Simulation summary

the reaction N2O* → NO* + N* on Ru(0001) precovered with 4.9 C2H5 per nm², 1.02 nm² cell by harmonic transition-state theory on rev-vdW-DF2 (remark: this method missed its lab check on clean surfaces' barriers; the layer has a lower arrangement that the search missed; the layer rearranges into a higher form than its reference, and a lower one may exist; the search may have missed a lower arrangement of the layer; any barrier to entering the layer is left out) → log10 of the reactive uptake coefficient at 300 °C, excluding site blocking by the layer 0.0
thermal ALD of Cu on Cu(111) from Cu(hfac)(cod), then CH3CH2OH, doses: 10 Pa for 2 s then 100 Pa for 10 s, with 5 s purges, cod: 1,5-cyclooctadiene, hfac: hexafluoroacetylacetonate by a mean-field microkinetic model on RPBE//rev-vdW-DF2 (worse than guessing on published processes) (remark: this model missed its lab check; the precursor already loosens a ligand as it lands; the model has no sink for the precursor's carbon, so any that stays limits growth; no growth of Cu; that may be false, as this functional puts deposition too far uphill) → net Cu gain per ALD cycle at a substrate temperature of 100 °C 0.00 atoms/nm², net Cu gain per ALD cycle at a substrate temperature of 200 °C 0.00 atoms/nm², net Cu gain per ALD cycle at a substrate temperature of 300 °C 0.00 atoms/nm², net Cu gain per ALD cycle at a substrate temperature of 400 °C 0.00 atoms/nm²
amorphous Si40C44H60 (SiC:H, [H] = 42 at.%), reaction Si-H + H2S → Si-SH + H2 of one molecule with one Si-H bond, at one 1.48 Å bond picked as typical, with the attacked Si bonded to 1 H, 1 C and 2 Si, and the leaving H to 1 Si, in the product by r2SCAN+rVV10 (remark: the glass is a bond-switching model) → separation between the Si under attack and the incoming molecule's S 2.17 Å
GaMe3 adsorbed on fluorinated α-Al2O3(0001), with 5.1 terminal F and 5.1 bridging F per nm², coverage 0.73 per nm², reacted: split into GaC2H6 (on F) and CH3 (on Al), 1 Ga-C bond opened by HSE06-D3//r2SCAN+rVV10 (remark: not checked against measurements; other products may be lower) → reactive adsorption energy relative to the gas-phase molecule (negative = exothermic) -1.81 eV